First-principles data

With HISS, we obtain for a (10$\bar{1}$1)-oriented surface of Pt$_{7}$Ag$_{6}$ intermetallic in R$\bar{3}$m, no. 166 (film thickness 13.5 Å) (remark: doubtful: it includes the strain energy of another functional's geometry) a surface energy per unit area of 1.3 J/m^2.
Calculations on a (100)-oriented surface of strontium tin sulfide (SrSnS$_{2}$) in Pmn2$_{1}$, no. 31 (film thickness 8.3 Å) with DFT-HSE06 (remark: doubtful: it includes the strain energy of another functional's geometry) yield a surface energy per unit area of 0.3 J/m^2.
Calculations on ZrHfCGe in P$\bar{6}$m2, no. 187 with rVV10 yield a mean density of states in a window of roughly ±0.4 eV centred on E$_{F}$ of 0.368 states/eV per atom.
With DFT-PBEsol, we obtain for a P atom occupying an O lattice site ($\mathrm{P_{O}}$) (site 3 of 3) in strontium tellurite (SrTeO$_{3}$) in P2$_{1}$/c, no. 14 (1 out of 24) a total magnetic moment per cell of 1 μ_B and a maximum site-projected spin moment of 0.314 μ_B.
With DFT-HSE06, we obtain for a (101)-oriented surface of ordered Rb$_{2}$S$_{0.5}$Se$_{0.5}$ in P4/mmm, no. 123 (film thickness 9.0 Å) a computed lowest direct bandgap of 2.502 eV.
Calculations on a (101)-oriented surface of copper silicide (Cu$_{8}$Si) in I4/mmm, no. 139 (film thickness 13.1 Å) with DFT-r2SCAN yield a work function of 4.5 eV.
Calculations on a Sr atom occupying a Ba lattice site ($\mathrm{Sr_{Ba}}$) (next to 2 Pt and 1 S) in barium platinum sulfide (Ba$_{8}$Pt$_{3}$S) in R$\bar{3}$m, no. 166 (3.12% Sr doping) with r2SCAN+rVV10 yield a mean density of states in a window of roughly ±0.4 eV centred on E$_{F}$ of 0.710 states/eV per atom.
With HISS, we obtain for hafnium uranium nitride (HfU$_{3}$N$_{4}$) in Pm$\bar{3}$m, no. 221 a net magnetization of 0.9 μ_B/atom.
Calculations on scandium gallium aluminum nitride (Sc$_{3}$Ga$_{2}$Al$_{3}$N$_{8}$) in P3m1, no. 156 with DFT-r2SCAN yield a cell length a of 3.266 Å and a cell parameter along the c axis of 20.96 Å.
With DFT-r2SCAN, we obtain for Si substituting for As (site 3 of 6) in GaAl3B2As6 in P3m1 (1 in 24) a ΔE$_{sub}$ of 2.2 eV.
With DFT-r2SCAN, we obtain for a Sn atom occupying an In lattice site ($\mathrm{Sn_{In}}$) (site 2 of 2) in Mg$_{12}$PtIn$_{3}$ intermetallic in P4/mmm, no. 123 (1 out of 6) a cell length a of 4.392 Å, a cell parameter along the c axis of 17.39 Å, a mean dopant–neighbour distance over the 12 closest atoms of 3.145 Å and an atomic volume change ΔΩ/Ω$_{0}$ of 0.066 %.
Calculations on Pb substituting for Sn in Cu2CdSnS2Se2 in Fmm2 (1 in 4) with MACE-MPA-0 (machine-learned potential) yield a ΔE$_{sub}$ of 0.7 eV.
With DFT-PBEsol, we obtain for a (10$\bar{1}$0)-oriented surface of SrZn$_{2}$ intermetallic in P6$_{3}$/mmc, no. 194 (film thickness 10.0 Å) a mean nearest-neighbor separation of 2.797 Å, a slab thickness between the outermost nuclei of 8.594 Å and a minimum interatomic distance of 2.571 Å.
Calculations on neutral antisite Si on the Sn sublattice ($\mathrm{Si_{Sn}}$) in ordered Si$_{0.5}$Ge$_{0.375}$Sn$_{0.125}$ in Amm2, no. 38 (32 atoms per supercell, pure elements as reference) with DFT-PBEsol yield a defect formation energy of -0.6 eV.
Calculations on a neutral Sb monovacancy ($\mathrm{V_{Sb}}$) (next to 4 Ga) in indium gallium aluminum antimonide (In$_{3}$Ga$_{3}$Al$_{2}$Sb$_{8}$) in Cm, no. 8 (48 atoms per supercell, pure elements as reference) with r2SCAN+D4+SOC (remark: doubtful: it includes the strain energy of another functional's geometry) yield a defect formation energy of 3.3 eV.
With PBEsol+DMFT, we obtain for a (11$\bar{2}$0)-oriented surface of indium chromium oxide (InCrO$_{2}$) in R$\bar{3}$m, no. 166 (film thickness 7.5 Å) a maximum long-time d-shell magnetic moment in the paramagnetic phase of 2.925 μ_B and a largest equal-time local magnetic moment of any d shell of 3.074 μ_B.
Calculations on a Zr atom occupying a Nb lattice site ($\mathrm{Zr_{Nb}}$) in titanium niobium vanadium boride (TiNb$_{2}$V$_{2}$B$_{6}$) in Cmmm, no. 65 (1 out of 8) with DFT-r2SCAN yield a cell length a of 3.061 Å, a unit-cell parameter b of 22.20 Å, a cell parameter along the c axis of 3.194 Å, a mean dopant–neighbour distance over the 7 closest atoms of 2.420 Å and an atomic volume change ΔΩ/Ω$_{0}$ of 0.879 %.
Calculations on HfZrN2 in P-6m2 with DFT-PBEsol yield a mean density of states in a window of roughly ±0.2 eV centred on E$_{F}$ of 0.261 states/eV per atom, a polycrystalline shear modulus in the Voigt-Reuss-Hill approximation of 166.1 GPa, a Young's modulus (Voigt–Reuss–Hill average) of 414.5 GPa, an elastic constant C$_{11}$ of 528.5 GPa, an elastic constant C$_{12}$ of 152.1 GPa and an elastic constant C$_{13}$ of 135.8 GPa.
Calculations on a Ga atom occupying a Co lattice site ($\mathrm{Ga_{Co}}$) in Ru$_{2}$Ir$_{9}$Co intermetallic in P4/mmm, no. 123 (1 out of 4) with DFT-PBEsol (remark: doubtful) yield a total magnetic moment per cell of 1.861 μ_B and a maximum site-projected spin moment of 1.184 μ_B.
With MACE-MPA-0+D3(BJ) (machine-learned potential), we obtain for a (100)-oriented surface of Sn$_{2}$GeSiO$_{8}$ in Imm2, no. 44 (film thickness 9.7 Å) a surface energy per unit area of 1.2 J/m^2.
With DFT-r2SCAN, we obtain for neutral antisite Sb on the Pd sublattice ($\mathrm{Sb_{Pd}}$) (12-fold site) in Pd$_{6}$Sb$_{2}$P in P31m, no. 157 (27 atoms per supercell, pure elements as reference) a defect formation energy of 1.6 eV.
With EV93, we obtain for Ca$_{3}$Pd$_{4}$Bi$_{2}$ intermetallic in C2/m, no. 12 a mean density of states in a window of roughly ±0.2 eV centred on E$_{F}$ of 0.319 states/eV per atom.
Calculations on a Ge atom occupying an In lattice site ($\mathrm{Ge_{In}}$) (11-fold site) in Au$_{7}$In$_{6}$Sn$_{2}$ intermetallic in R3, no. 146 (1 out of 12) with vdW-DF3-opt2 (remark: doubtful: it includes the strain energy of another functional's geometry) yield a ΔE$_{sub}$ of 0.3 eV.
Calculations on a (100)-oriented surface of CuSn$_{4}$ intermetallic in P4/nbm, no. 125 (film thickness 12.6 Å) with DFT-PBEsol (remark: doubtful: this method may have relaxed the cell to another structure than the given one) yield a surface energy per unit area of 0.7 J/m^2.